Formula & Symmetry & Method & net magnetization [μ_B/atom] \\
\hline
K2Al2Sb2O7 & P-3m1 & r²SCAN+rVV10 & 0.00 \\
plutonium platinum germanide PuPt4Ge12 & Im-3 & r²SCAN & 0.00 \\
calcium platinum oxide Ca2Pt3O8 & R-3m & r²SCAN & 0.00 \\
K2Hf2P3F & R-3m & r²SCAN & 0.00 \\
Mg2B & Pnma & PBEsol & 0.00 \\
Sb2(AsO4)(PO4) & P2_1/m & r²SCAN & 0.00 \\
lithium strontium aluminum nitride LiSrAl3N4 & P-1 & r²SCAN & 0.00 \\
protactinium tungsten boride PaWB2 & Pnma & r²SCAN & 0.00 \\